When the reaction Zr(CH3O)(MeCp)(CH3)* → Zr(CH3O)(MeCp)* + CH3* on Si-terminated ZrSi2(021) (axes c < a < b) is calculated with rev-vdW-DF2 (remark: this method puts whole depositions too far uphill), the ΔrE for separately adsorbed species is -1.06 eV.